Calculated properties

According to GGA-PBEsol, Ca3Ni7SiGe in R3m has a vL (polycrystal) of 5.530 km s⁻¹, a polycrystalline transverse sound velocity of 3.027 km s⁻¹ and a Debye temperature from elastic constants of 411.6 K.
According to GGA-PBEsol, tetragonal PtNi₂Cu₅ in I4/mmm, no. 139 has a lowest Γ-point phonon frequency excluding acoustic modes (imaginary reported as negative) of 109.2 cm⁻¹.